Simulation summary

BiMnPd₆ (space group P4/mmm) by DFT (r2SCAN) (remark: the magnetic order is undecided) → largest atomic magnetic moment 4.24 μ_B, J_s 0.44 T, magnitude of the spin polarization at the Fermi level 19 %, energy gain of the FM state over the most stable alternative spin configuration 1 meV per magnetic atom
Ag₈Hg₈NiSb₇Se₁₆ (space group P1) by r2SCAN+rVV10 (remark: the magnetic order is undecided) → largest atomic magnetic moment 1.32 μ_B, J_s 0.00 T, magnitude of the spin polarization at the Fermi level 0.00 %, energy gain of the FM state over the most stable alternative spin configuration -4 meV per magnetic atom
FePt₅ (space group Cmmm) by DFT (r2SCAN) → largest atomic magnetic moment 3.56 μ_B, J_s 0.68 T, magnitude of the spin polarization at the Fermi level 13 %, energy gain of the FM state over the most stable alternative spin configuration 22 meV per magnetic atom
Fe₂GaRh₂ (space group R3̄m) by DFT (r2SCAN) → largest atomic magnetic moment 3.14 μ_B, J_s 1.30 T, magnitude of the spin polarization at the Fermi level 26 %, energy gain of the FM state over the most stable alternative spin configuration 132 meV per magnetic atom